DFT results

3-atom W nanocluster on the Si(100)-(2×1) surface whose dimer atoms are each terminated by one Cl, lowest-energy structure found, surface reactions included by r²SCAN+rVV10 (remark: it reacts with the surface, and a lower structure may well be missing) -> d_min(W-W) in the cluster 2.41 Å, nearest-neighbor distance to a surface Cl atom 2.22 Å, cluster net spin magnetic moment from Hirshfeld analysis 0.0 μB, energy to detach the cluster from the support with its shape held frozen (positive if bound) 11.78 eV